First-principles data

r²SCAN predicts that a Zn atom (bonded to 3 O and 1 H; to 4 O without the defect; 1.72 Å from the defect) at interstitial H (charge -1; as H on metal; nearest metals Zn at 1.7 Å, Zn at 1.7 Å, Zn at 3.2 Å, Ga at 3.3 Å and Ga at 3.3 Å) in amorphous gallium zinc oxide with an atomic Ga:Zn ratio of 1:1 (remark: not checked against measurements; a learned potential made the glass; usually not the lowest form at this charge; without the cell's charged background, about 0.2 eV higher per unit of positive charge; with the core hole its sign may differ) has an initial-state zinc 1s core-electron binding energy minus its mean value in the film without defects of -0.27 eV and an initial-state Zn 1s core-level shift (CLS) from the same atom's binding energy in the pristine structure of 0.09 eV.
r²SCAN gives a Zn atom (bonded to 4 O; 3.23 Å from the defect) at interstitial H (charge -1; as a hydroxyl; nearest metals Zn at 2.5 Å, Zn at 2.5 Å, In at 2.7 Å, In at 2.9 Å and Zn at 3.0 Å) in amorphous indium zinc oxide with an atomic In:Zn ratio of 1:2 (remark: not checked against measurements; a learned potential made the glass; it may ionize in a larger cell; metals trap two of the electrons, and in HSE06 such forms are almost never as stable as charge +1; includes a lasting rearrangement of the glass; without the cell's charged background, about 0.2 eV higher per unit of positive charge; with the core hole its sign may differ) an initial-state zinc 1s core-electron binding energy minus its mean value in the film without defects of -0.28 eV and an initial-state Zn 1s core-level shift (CLS) from the same atom's binding energy in the pristine structure of -0.25 eV.
r²SCAN gives a Zn atom (bonded to 3 O and 1 H; to 4 O without the defect; 1.72 Å from the defect) at an O vacancy holding one H (charge +1; as H on metal; the missing O was bonded to 1 Ga and 3 Zn; nearest metals Ga at 1.7 Å, Zn at 2.0 Å, Zn at 2.3 Å, Zn at 2.4 Å and Zn at 3.4 Å) in amorphous Ga-Zn oxide (Ga:Zn = 1:5) (remark: not checked against measurements; a learned potential made the glass; without the cell's charged background, about 0.2 eV higher per unit of positive charge; with the core hole its sign may differ) an initial-state zinc 1s core-electron binding energy minus its mean value in the film without defects of 0.68 eV and an initial-state Zn 1s core-level shift (CLS) from the same atom's binding energy in the pristine structure of 0.81 eV.
r²SCAN gives a Zn atom (bonded to 3 O and 1 H; to 4 O without the defect; 1.67 Å from the defect) at an O vacancy holding two H (charge +2; as one H on metal and a hydroxyl; the missing O was bonded to 1 Ga and 3 Zn; nearest metals Zn at 1.9 Å, Zn at 2.0 Å, Zn at 2.3 Å, Ga at 3.1 Å and Zn at 3.4 Å) in amorphous In-Ga-Zn oxide (In:Ga:Zn = 2:1:3) (remark: not checked against measurements; a learned potential made the glass; without the cell's charged background, about 0.2 eV higher per unit of positive charge; with the core hole its sign may differ) an initial-state zinc 1s core-electron binding energy minus its mean value in the film without defects of 0.44 eV and an initial-state Zn 1s core-level shift (CLS) from the same atom's binding energy in the pristine structure of 0.51 eV.